Formula; System; Method; Remark; Initial mean ICOHP of intact Si–Si backbonds, surface Si later bonded to 1 added F [eV]; Post-modification mean ICOHP of surviving Si-Si back bonds at surface Si bonded to 1 added F [eV]
H-passivated Si(111) slab, one H per top Si atom, with 0.9 HF per square nanometre adsorbed on it; simulation cell with a 1.15 nm² cross-section parallel to the surface; r2SCAN+rVV10; "a rebuilt layer, which a real surface needn't reach; from a provisional projection"; -5.55; -5.56